First-principles data

Compound, Symmetry, Case, Functional, Result, measured
TaV3O8, Pmmm, -, PBE, volume 11 Å³/atom, -
Rb4HCl3, "P4/mmm, No. 123", biaxially strained by -1.5% in the (100) plane, PET-MAD-S 1.6 (machine-learned potential), "energy relative to the unstrained cell 1.501 meV/atom; mean in-plane stress, positive in tension -0.466 GPa", -
GeSi7, Pm, -, r2SCAN, lattice constant a 6.363 Å; lattice constant b 3.849 Å; lattice constant c 6.661 Å; density 2.740 g/cm³; mean distance to the nearest neighbour 2.355 Å; β of the conventional cell 90.00 °, -
Ru4SiPb, "P-6m2, No. 187", -, PBE, computed band gap 0.0 eV, -
ordered In0.5Ga0.5P, "P3m1, No. 156", uniaxial strain ∥ [11-20]: +3%, GFN1-xTB (tight binding), volume 24 Å³/atom, -
cubic niobium mononitride, -, -, r²SCAN+rVV10, mean Fermi velocity 9.070 10⁵ m/s, -
rocksalt indium(III) nitride, "Fm-3m, No. 225", -, PBEsol, formation energy 0.1 eV/atom, InN (P63mc): formation enthalpy -4.2 kcal/mol (298 K)
Ti4HfCN4, "R3m, No. 160", biaxially strained by -1.5% in the (0001) plane, LDA, "density of states within about 0.2 eV of the Fermi level 0.340 states/eV per atom; energy relative to the unstrained cell 7.860 meV/atom; mean in-plane stress, positive in tension -8.786 GPa", -
ordered In0.5Ga0.5Sb, "C222, No. 21", [010]–[100] shear strain: +3%, SevenNet-0 (machine-learned potential), energy relative to the unstrained cell 0.045 meV/atom; shear stress 0.030 GPa, -
yttrium orthotantalate, "P-4m2, No. 115", -, LDA, hole mass (harmonic mean over directions) 1.358 m_e, -
vanadium(IV) telluride, -, freestanding sheet, PBEsol, work function 5.1 eV, -
iridium, -, -, PBE, density of states within about 0.2 eV of the Fermi level 0.949 states/eV per atom; mean Fermi velocity 7.653 10⁵ m/s, -